DFT results

r2SCAN run on GaAl2N3 [I4/mmm, no. 139], -2.4% biaxial strain in (001), no Poisson relaxation finished: mean nearest-neighbour distance = 2.002 Å, shortest Al nearest-neighbour distance = 2.002 Å, longest Al bond length in the first coordination shell = 2.069 Å
r2SCAN run on WSi2C3 [Imm2], +1.5% uniaxial strain along [001], other dimensions held finished: mean nearest-neighbour distance = 1.912 Å, shortest Si nearest-neighbour distance = 1.884 Å, longest Si bond length in the first coordination shell = 1.913 Å
r2SCAN run on CaScZn4 [F-43m, no. 216], keeping the CaYZn4 lattice finished: mean nearest-neighbour distance = 2.866 Å, average Sc-site bond length (16 nearest neighbors) = 3.229 Å
r2SCAN run on D03 Fe3Ga [Fm-3m], +2.25% shear strain between [001] and [110] finished: mean nearest-neighbour distance = 2.482 Å, shortest Fe nearest-neighbour distance = 2.482 Å, longest Fe bond length in the first coordination shell = 2.536 Å
r²SCAN+D3(BJ) run on CdI2-type hafnium disulfide, uniaxially strained by +3% along [1-100], zero transverse strain finished: mean nearest-neighbour distance = 2.539 Å, shortest S nearest-neighbour distance = 2.539 Å, longest S bond length in the first coordination shell = 2.564 Å
r2SCAN run on Sc2NiSb [Amm2, no. 38], keeping the Sc2NiAs lattice finished: mean nearest-neighbour distance = 2.562 Å, average Sb-site bond length (9 nearest neighbors) = 2.746 Å
HSE06 run on α-quartz GeO2 [P3121] (remark: doubtful: two programs disagree under PBEsol) finished: mean nearest-neighbour distance = 1.739 Å
r2SCAN run on TaNbSi2C4 [P3m1], -4.5% biaxial strain in the (10-10) plane, other dimensions held finished: mean nearest-neighbour distance = 1.888 Å, shortest Si nearest-neighbour distance = 1.843 Å, longest Si bond length in the first coordination shell = 1.900 Å